DFT results

1. 4H-silicon carbide (P6<sub>3</sub>mc), B replacing C next to Cl replacing C (B<sub>C</sub>–Cl<sub>C</sub>), 4H polytype, charge +1, spin 1/2, on the hexagonal site of C and the quasi-cubic site of C, about Cs symmetry, nucleus: Cl with 4 Si at 2.24 to 2.49 Å, part of the defect, 2.49 Å from the atom with the most spin: DD-PBE0 on HSE06 geometries (remark: the isotropic part lacks core polarization) isotropic hyperfine parameter A<sub>iso</sub> of chlorine-35 52.4 MHz, ³⁵Cl dipolar hyperfine constant T (A∥ = a<sub>iso</sub> + 2T) 1.34 MHz
2. monoclinic ZrO2 (P21/c), Cl on O's site next to interstitial F, charge +1, spin 1/2, on the O site with 3 Zr at a mean 2.09 Å, about C1 symmetry, nucleus: Cl with 1 O at 2.21 Å, 4 Zr at 2.47 to 2.92 Å and 1 F at 2.49 Å, part of the defect, 2.21 Å from the atom with the most spin: DFT-HSE06 (remark: this charge is never the stable one; the isotropic part lacks core polarization; in a test radical the isotropic part was over 25% off the all-electron value) isotropic hyperfine parameter A<sub>iso</sub> of chlorine-35 89.7 MHz, ³⁵Cl dipolar hyperfine constant T (A∥ = a<sub>iso</sub> + 2T) 48.8 MHz